Task: estimate the r2SCAN+rVV10 result for aniline adsorbed on clean W(110) (coverage 0.88 per nm², intact).
Answer: shortest C_ads–W_surf bond distance 2.19 Å, shortest N_ads–W_surf bond distance 2.28 Å, largest change in d(C–C) from the free to the adsorbed molecule 0.084 Å, maximum change in C–N bond length upon adsorption 0.056 Å and maximum change in C–H bond length upon adsorption 0.026 Å